DFT results

DFT-HSE06 run on AuRu(SO4)2 (space group P-1) finished: theoretical smallest valence-to-conduction band separation at the same k-point = 2.39 eV
r2SCAN+U run on aluminum chromium molybdenum oxide AlCrMoO₆ (space group P4₂nm) finished: volume = 9.9 Å^3/atom